Calculated properties

When SrMgCu2Zn2 (space group P-3m1) (using the SrMgAu2Zn2 cell parameters) is calculated with HSE (remark: without LO-TO splitting), the highest zone-center phonon is 212 cm⁻¹. We ran GGA-PBEsol on ordered Ge0.5Si0.5HfSb (space group P-4m2) (remark: without LO-TO splitting) and found that its highest zone-center phonon is 279 cm⁻¹. We ran GGA-PBEsol on CsCdTlCl6 (space group P312) (+0.75% biaxial strain in the (0001) plane) (remark: without LO-TO splitting) and found that its highest zone-center phonon is 241 cm⁻¹. When ZnCo2Ga (space group Fm-3m) is calculated with SOGGA (remark: without LO-TO splitting), the highest zone-center phonon is 274 cm⁻¹.